First-principles data

InGaZnO4 [P2/m], F_O–F_i complex, Ga and Zn ordered in rows, charge +2, spin 1, on the O site with 2 Ga and 2 Zn at a mean 1.99 Å, about C1 symmetry, nucleus: In with 6 O at 2.15 to 2.24 Å, 3.08 Å from the atom with the most spin by r²SCAN on HSE06 geometries (remark: the defect's images may have set the spin's place) -> indium-115 quadrupole coupling constant eQV_zz/h 180 MHz, N↑ − N↓ in the atom's Voronoi cell -0.002 electrons